Simulation summary

* Na2NiS2 [Cmc21]: r²SCAN mh* along a 1.7 m₀, mh* (∥ b) 5.4 m₀, c-axis hole effective mass 5.6 m₀
* GaNaH₃ [#14]: r²SCAN hole effective mass along a direction 21° from [101] 0.68 m₀, mh* (∥ b) 1.1 m₀, hole effective mass along a direction 9° from [10−1] 12 m₀
* C₁₆H₁₆N₂O₂S [#2]: r2SCAN+rVV10 mh* along a 2.2 m₀, m* of holes at 3° from the c-axis 17 m₀
* AgY₆Si₂S₁₄ [#1]: r²SCAN effective mass of holes at 22° to the ab-plane normal 2.3 m₀, hole effective mass along a direction 8° from [1−10] 3.5 m₀, hole effective mass along a direction 30° from [11−1] 14 m₀
* Hg₂MgTl₃F₉ [#164]: r²SCAN effective hole mass parallel to the ab plane 4.2 m₀, c-axis hole effective mass 13 m₀
* KNaSc2Cl8 [P2/m]: r2SCAN+rVV10 mh* (∥ b) 3.2 m₀, effective mass of holes at 26° to the ab-plane normal 7.1 m₀, hole effective mass at 26 degrees from the crystallographic a direction 22 m₀
* ZrBaO₃ [#140]: r²SCAN effective hole mass parallel to the ab plane 2.1 m₀, c-axis hole effective mass 1.9 m₀
* CaMnIn2Cl6 [R-3]: r2SCAN+U+rVV10 effective hole mass parallel to the ab plane 3.6 m₀, c-axis hole effective mass 1.2 m₀
* NpOBr₂ [#8]: r2SCAN+rVV10 mh* (∥ b) 3.4 m₀, mh* along a 12 m₀
* Ga₆Sr₅O₁₄ [#14]: r²SCAN hole effective mass at 24 degrees from the crystallographic a direction 10 m₀, mh* (∥ b) 15 m₀, effective mass of holes at 24° to the ab-plane normal 15 m₀
* HfNaAsSe [#160]: r²SCAN effective hole mass parallel to the ab plane 0.26 m₀, c-axis hole effective mass 4.9 m₀
* PtBaS₂ [#63]: r2SCAN+rVV10 c-axis hole effective mass 0.27 m₀, mh* along a 7.7 m₀
* BiNdI₆ [#5]: r2SCAN+rVV10 hole effective mass along a direction 7° from [101] 1.2 m₀, hole effective mass along a direction 8° from [10−1] 1.9 m₀, mh* (∥ b) 3.1 m₀
* Rb2TeI2Br4 [I4/mmm]: r2SCAN+rVV10 effective hole mass parallel to the ab plane 1.8 m₀, c-axis hole effective mass 0.53 m₀
* CaFeO2 [P-421m]: r2SCAN+U effective hole mass parallel to the ab plane 5.5 m₀, c-axis hole effective mass 2.3 m₀
* Y₃TbNa₄Te₈ [#166]: r2SCAN+rVV10 effective hole mass parallel to the ab plane 0.38 m₀, c-axis hole effective mass 2.4 m₀